First-principles data

Calculations on zinc arsenide (ZnAs2) [P-3m1] with SCAN+rVV10 yield a formation energy per atom of 0.12 eV atom⁻¹. As measured, ZnAs2 (P21/c) has a formation enthalpy of -7.6 kcal/mol (298 K).

With PBEsol+D3(BJ), we obtain for strontium calcium zinc phosphide (SrCaZnP2) [Cmc2_1] (remark: doubtful: it includes the strain energy of another functional's geometry) a formation energy per atom of -1.02 eV atom⁻¹.

With LDA, we obtain for Ni2SbAsO8 [Imm2] (remark: doubtful: it includes the strain energy of another functional's geometry) a formation energy per atom of -1.18 eV atom⁻¹.

With PBEsol, we obtain for Ag6GeSO8 [I4_1/amd] (remark: doubtful: it includes the strain energy of another functional's geometry) a formation energy per atom of -0.75 eV atom⁻¹.

Calculations on CrRh4RuAl2 [P4/mmm] with SevenNet-l3i5 (machine-learned potential) yield a formation energy per atom of -0.49 eV atom⁻¹.

With PBEsol, we obtain for inverse Heusler Mn2CoAl (remark: doubtful) a formation energy per atom of -0.27 eV atom⁻¹.

Calculations on In5BiTe9 [Cm] with r²SCAN+D3(BJ) yield a formation energy per atom of -0.36 eV atom⁻¹.

Calculations on barium gold nitride (Ba2AuN) [Cmcm] with MS-B86bl yield a formation energy per atom of -0.49 eV atom⁻¹.

Calculations on lanthanum magnesium nitride (La2MgN3) [Immm] with PBEsol yield a formation energy per atom of -0.93 eV atom⁻¹.

With r2SCAN, we obtain for calcium arsenide (Ca3As2) [P6_3/mmc] a formation energy per atom of -1.26 eV atom⁻¹.

With HSE06, we obtain for intermetallic FeCo2Al4 [I4/mmm] (remark: doubtful: it includes the strain energy of another functional's geometry) a formation energy per atom of -0.29 eV atom⁻¹.

Calculations on strontium copper oxide (Sr2Cu3O5) [Immm] with PBEsol yield a formation energy per atom of -1.53 eV atom⁻¹.